Simulation summary

Calculations on an O atom (bonded to C and Ti, and to Al of the surface) of intact adsorbed Ti(OMe)4 on amorphous Al2O3 surface with OH at an areal density of 7.2 nm⁻² (adsorbate coverage of 0.90 per nm²) with r2SCAN ΔSCF on r2SCAN+rVV10 geometries (remark: not checked against measurements; one small patch, and a learned potential made the glass; the surface is metastable, as it has a lower form) yield a core-level O 1s binding-energy shift (relative to O bonded to C and Ti in gaseous Ti(OMe)4) of 0.70 eV, an initial-state part of the O 1s shift (relative to O bonded to C and Ti in gaseous Ti(OMe)4) of 1.34 eV and a final-state (screening) part of the O 1s shift (relative to O bonded to C and Ti in gaseous Ti(OMe)4) of -0.64 eV. Calculations on an O atom (bonded to 3 Al at 1.85 to 1.86 Å; 4.0 Å into the amorphous Al2O3 from the electrode's outer plane) in a stack of amorphous Al2O3 between W(110) electrodes with r2SCAN ΔSCF (remark: atoms' shifts narrowly missed their lab check; one small model of the interface; the stack has a lower, rebuilt form; the shift's zero is unsure by a few tenths of an eV) yield an O 1s core-electron binding energy shift (ΔCEBE), zeroed at the mean for amorphous Al2O3 lying 3 to 5.5 Å from the metal of -0.12 eV. Calculations on an O atom (neighbours Ga at 1.84 Å (which has 4 O), Ga at 1.87 Å (4 O), Zn at 2.01 Å (5 O)) in amorphous InGaZnO_x (In/Ga/Zn molar ratio 1/3/6) (non-defective cell, melt-quench realization 1) with r2SCAN ΔSCF (remark: not checked against measurements; a learned potential made the glass) yield a core-electron binding energy shift ΔCEBE of O 1s from the O mean in the defect-free film of 0.26 eV. Calculations on the point defect O_{C} in cubic diamond (carbon) (charge +2, atom: O with 4 C at 1.67 Å, part of the defect) with r2SCAN ΔSCF (remark: such values missed their lab check; less sure, as charge may have moved towards the hole) yield an O 1s core-level binding energy shift relative to interstitial O in charge state 0 of 4.40 eV and a final-state contribution to the O 1s core-level shift relative to interstitial O in charge state 0 of -2.32 eV. Calculations on the O atom (of those within 4 Å) whose 1s level changes most at an O vacancy holding one H (charge +1) in amorphous InGaZnO_x (In/Ga/Zn molar ratio 2/3/1) with r2SCAN ΔSCF (remark: not checked against measurements; a learned potential made the glass; without the cell's charged background, about 0.2 eV higher per unit of positive charge; some sites include a lasting rearrangement of the glass) yield an O 1s core-level shift (CLS) averaged over 6 sites and referenced to the mean O binding energy in the defect-free film of 0.18 eV, an E_b(O 1s, lowest of 6 sites) − E_b(O 1s, defect-free film mean) of -0.30 eV and an E_b(O 1s, highest of 6 sites) − E_b(O 1s, defect-free film mean) of 0.66 eV. Calculations on an O atom (bonded to 1 H at 0.96 Å, 1 Al at 1.90 Å and 1 In at 2.26 Å; bonded to the added H; 1.2 Å into the amorphous Al2O3 from the interface) at an O vacancy with added 2 H (charge +2; 0.1 Å into the amorphous Al2O3 from the interface) in a stack of bilayer of a-Al2O3 on top of a-InGaZn4O7 with HSE06 ΔSCF (remark: atoms' shifts narrowly missed their lab check; one small model of the interface; includes a wider rearrangement of the stack; atoms move off their sites) yield a ΔE_B(O 1s) relative to the same atom in the defect-free system of 1.86 eV. With r2SCAN ΔSCF on r2SCAN+rVV10 geometries, we obtain for an O atom (in HO2; bonded to O, and to 2 Hf of the surface) of reacted H2O2 (split into HO2 (on Hf) and H (on O)) on bare monoclinic HfO2(-111) (coverage 0.76 per nm²) (remark: not checked against measurements; other products may be lower; less sure, as electrons probably drifted into a level that the hole pulls down) a ΔBE(O 1s) vs. O bonded to H and O in H2O2(g) of -3.51 eV and a final-state (screening) part of the O 1s shift (relative to O bonded to H and O in gaseous H2O2) of -3.19 eV. Calculations on an O atom (neighbours Ga at 1.89 Å (which has 4 O), Zn at 1.96 Å (4 O), Zn at 2.02 Å (4 O), Ga at 2.09 Å (3 O); 3.23 Å from the defect) at an O vacancy holding one H (charge -1; as H on metal; the missing O was bonded to 2 Ga and 1 Zn; nearest metals Ga at 1.6 Å, Zn at 1.7 Å, Ga at 2.1 Å, Ga at 3.1 Å and Zn at 3.5 Å) in a-InGaZnO4 (cooling rate 3 K/ps) with r2SCAN ΔSCF (remark: not checked against measurements; a learned potential made the glass; it may ionize in a larger cell; metals trap two of the electrons, and in HSE06 such forms are almost never as stable as charge +1; without the cell's charged background, about 0.2 eV higher per unit of positive charge) yield a core-electron binding energy shift ΔCEBE of O 1s from the O mean in the defect-free film of 0.44 eV. Calculations on an O atom (bonded to 1 Si at 1.59 Å and 1 Hf at 1.99 Å with an angle of 130°; bonded to the added Hf; 1.9 Å into the amorphous SiO2 from the interface) at interstitial Hf (charge +4; 1.4 Å into the amorphous SiO2 from the interface) in a stack of monoclinic HfO2(001)/amorphous SiO2 stack with r2SCAN ΔSCF on HSE06 geometries (remark: atoms' shifts narrowly missed their lab check; one small model of the interface; includes a wider rearrangement of the stack; atoms move off their sites; includes this model's interface dipole) yield an O 1s core-level shift relative to the mean binding energy inside the defect-free monoclinic HfO2 of 1.96 eV. Calculations on an O atom (bonded to 1 Ga at 1.86 Å and 2 In at 2.15 to 2.34 Å; 2.8 Å from the defect's centre; 1.6 Å into the amorphous InGaZnO4 from the interface) at an O vacancy with added H (charge +1; 0.4 Å into the amorphous SiO2 from the interface) in a stack of bilayer of a-SiO2 on top of a-InGaZnO4 with HSE06 ΔSCF (remark: atoms' shifts narrowly missed their lab check; one small model of the interface) yield a ΔE_B(O 1s) relative to the same atom in the defect-free system of 0.53 eV. With PBEsol ΔSCF on r2SCAN+rVV10 geometries, we obtain for an O atom (in C3H9HfO3; bonded to C and Hf; accepting an H bond from O; one of 3 alike) of the adsorbed product of the step O-H* + Hf(OMe)4 → O-Hf(OMe)3* + MeOH on (101)-oriented α-cristobalite SiO2 with a single-silanol surface concentration of 4.9 × 10¹⁴ cm⁻² (adsorbate coverage of 0.61 per nm²) (remark: not checked against measurements; the product may have lower forms) an O 1s CLS vs. the central O of C–O–Hf in gaseous Hf(OMe)4 of 0.32 eV. With r2SCAN ΔSCF, we obtain for an O atom (neighbours Ga at 1.86 Å (which has 4 O), Ga at 1.87 Å (5 O), Ga at 1.93 Å (5 O)) in Ga2O3 with an amorphous structure (non-defective cell, melt-quench realization 4) (remark: not checked against measurements; a learned potential made the glass) a core-electron binding energy shift ΔCEBE of O 1s from the O mean in the defect-free film of 0.11 eV. With r2SCAN ΔSCF on HSE06 geometries, we obtain for an O atom (bonded to 3 Hf at 1.99 to 2.23 Å; 6.1 Å into the amorphous HfO2 from the interface) in a stack of HfO2-covered Si(001) (remark: atoms' shifts narrowly missed their lab check; one small model of the interface) an O 1s chemical shift from the average binding energy in the bulk-like region of the amorphous HfO2 of 0.23 eV. Calculations on an O atom (bonded to 2 Si at 1.61 to 1.71 Å with an angle of 130°; 2.7 Å from the defect's centre; 1.4 Å into the amorphous SiO2 from the interface) at interstitial H (charge -1; at the interface) in a stack of Si0.75Ge0.25(110)/SiO2 heterostructure with the Si0.75Ge0.25 epitaxially strained to Si with r2SCAN ΔSCF on HSE06 geometries (remark: atoms' shifts narrowly missed their lab check; one small model of the interface) yield a ΔE_B(O 1s) relative to the same atom in the defect-free system of -0.75 eV. Calculations on an O atom (bonded to O, and to 2 Cu of the surface; one of 2 alike) of intact adsorbed O2 on bare Cu(111) (coverage 1.14 per nm²) with PBEsol ΔSCF on r2SCAN+rVV10 geometries (remark: not checked against measurements) yield a XPS chemical shift of O 1s vs. O bonded to 2 H in H2O(g) (adsorbate-free surface work function added) of -4.51 eV. With HSE06 ΔSCF, we obtain for an O atom (bonded to 2 Hf at 2.00 to 2.07 Å and 1 La at 2.46 Å; 0.2 Å into the amorphous HfO2 from the SiO2/HfO2 interface nearest the channel's lower face) in a stack of La-doped HfO2/SiO2 on Si(001) (remark: atoms' shifts narrowly missed their lab check; one small model of the interface; includes this model's interface dipole) a ΔE_B(O 1s) relative to the average inside the amorphous SiO2 on the upper channel face of -2.27 eV.